According to DFT-PBEsol, a film with its surfaces parallel to the (100) planes of FeRh2Ge (slab thickness of about 8 Å, surface indexed in the ordered cell) has a work function of 4.79 eV. At the PET-OMat-S (machine-learned potential) level, Ga2BN3 (Imm2) shows a volume of 9.6 Å³/atom. According to DFT-HSE06, the Zr2CoGa (010) surface (P2_1/m) (7.5-Å-thick slab) has a density of states within about 0.2 eV of the Fermi level of 0.585 states/eV per atom. According to DFT (LDA), the W2MoCo3 (110) surface (Pmm2) (4.3-Å-thick slab) (remark: doubtful: it includes the strain energy of another functional's geometry) has a surface energy of 2.80 J/m2. According to PBE0-1/3, a Pd atom occupying a Ca lattice site in cubic CaSiO3 perovskite (12.5% Pd doping) (remark: doubtful: the cells may differ in a second way, such as a distortion that only some of them made, so their differences needn't come from the stated change) has a theoretical widest gap near the Fermi level of 3.898 eV and a theoretical gap between filled and empty levels of 3.216 eV. At the PET-OMAD-S (machine-learned potential) level, SrYAuS3 (P2_1/m) shows a shear modulus (Hill average) of 22.79 GPa, a Young's modulus (Hill average) of 60.07 GPa, a highest zone-centre vibration of the computed cell of 284.4 cm⁻¹, a Poisson's ratio (Hill average) of 0.318, a longitudinal speed of sound in a polycrystal of 3.862 km/s and a transverse speed of sound in a polycrystal of 1.996 km/s. According to MS1, CaPtSi (P2_1/c) has a theoretical band gap of 0.00 eV. At the DFT-r2SCAN level, a Hf atom occupying a Ca lattice site in Ca2LaAl9 (R-3m) (substitution level 1/8) shows a density of states within about 0.4 eV of the Fermi level of 0.419 states/eV per atom.